First-principles data

With PBEsol, we obtain for La2ScAlO6 (P-6m2) (on the lattice of Y2ScAlO6) a mean nearest-neighbour distance of 1.977 angstrom and an average distance from the La site to its 6 nearest neighbors of 2.294 angstrom.